formula, symmetry, system, method, remark, result
intermetallic CoNi₂, -, "film, in (001) orientation,, ~12 Å slab cut parallel to {111} of the cubic parent structure, with Pt occupying the outermost Ni sites", DFT (PBEsol), -, DOS within ~0.2 eV of E_F 1.093 states/eV per atom; spin polarization P close to the Fermi level -69.12 %; maximum atom-resolved spin moment 1.843 μB
intermetallic HfAl, -, "film, in (110) orientation,, about 12 Å thick, with zirconium in place of the outermost hafnium", DFT (PBEsol), -, DOS within ~0.2 eV of E_F 0.916 states/eV per atom
Pd₂P (palladium phosphide), #36, "(1 1 0) slab, film thickness 7.9 Å", DFT (PBEsol), -, DOS within ~0.2 eV of E_F 0.514 states/eV per atom
intermetallic Pt₈Ni, #139, "(1 0 0) slab, film thickness 4.1 Å", DFT (PBEsol), doubtful, DOS within ~0.2 eV of E_F 2.017 states/eV per atom; spin polarization P close to the Fermi level -36.93 %
Bi2Te3-type In₂Te₃, -, "2D slab, 2L", rev-vdW-DF2, -, DOS within ~0.2 eV of E_F 0.392 states/eV per atom
BaNiGa2, Cmcm, "(001) surface, 14.1 Å film", DFT (PBEsol), -, DOS within ~0.2 eV of E_F 0.719 states/eV per atom
intermetallic Ta₄Rh₅In, #123, "(1 0 1) slab, film thickness 8.5 Å", HSE06 hybrid DFT, -, DOS within ~0.2 eV of E_F 0.572 states/eV per atom
Sc3Rh2Pt, P4/mmm, "(101) surface, 9.1 Å film", HSE06 hybrid DFT, -, DOS within ~0.2 eV of E_F 0.292 states/eV per atom
intermetallic CoCu₂, #10, "(0 0 1) slab, film thickness 6.2 Å", HSE06 hybrid DFT, "doubtful: the run may have ended in a false, metastable or unconverged electronic or spin state", DOS within ~0.2 eV of E_F 0.273 states/eV per atom; spin polarization P close to the Fermi level -13.89 %; maximum atom-resolved spin moment 2.281 μB
LaScNi2Si2, P-3m1, "(11-20) surface, 6.2 Å film", HSE06 hybrid DFT, -, DOS within ~0.2 eV of E_F 0.406 states/eV per atom
Ta3W4, I4/mmm, -, HSE06 hybrid DFT, -, DOS within ~0.2 eV of E_F 0.462 states/eV per atom
intermetallic FeCo₅, #123, "(1 1 0) slab, film thickness 6.9 Å", vdW-DF-C09, -, DOS within ~0.2 eV of E_F 1.268 states/eV per atom; spin polarization P close to the Fermi level -67.92 %; maximum atom-resolved spin moment 2.892 μB
intermetallic ZrCuGa, #216, "(1 1 0) slab, film thickness 12.5 Å", MS-B86bl, -, DOS within ~0.2 eV of E_F 0.433 states/eV per atom
intermetallic Ti₄FeZn, #123, -, PBEsol+SOC, -, DOS within ~0.2 eV of E_F 0.688 states/eV per atom
intermetallic TiTaNb, #107, -, r2SCAN meta-GGA, -, DOS within ~0.2 eV of E_F 1.768 states/eV per atom; average v_F 3.243 10⁵ m/s
TiCo₂P₂ (titanium cobalt phosphide), #164, "(112̄0) slab, film thickness 5.4 Å", r2SCAN meta-GGA, -, DOS within ~0.2 eV of E_F 0.998 states/eV per atom